DFT results

At the LAK ΔSCF on r2SCAN geometries level, a hydroxyl's O at interstitial H (charge +1) in reduced-density amorphous InGaZnO4 (ρ = 4.75 g cm⁻³) (remark: a learned potential made the glass; some sites aren't minima in HSE06; some sites include a lasting rearrangement of the glass) shows a scatter (1σ) of the core-level O 1s binding-energy shift (over 33 sites) of 0.32 eV.
At the HSE06 ΔSCF on r2SCAN geometries level, the O atom (of those within 4 Å) whose 1s level changes most at an O vacancy (charge +2) in amorphous In-Ga oxide (In:Ga = 3:1) (remark: not checked against measurements; a learned potential made the glass; some sites aren't minima in HSE06; some sites include a lasting rearrangement of the glass) shows a scatter (1σ) of the core-level O 1s binding-energy shift (over 35 sites) of 0.42 eV.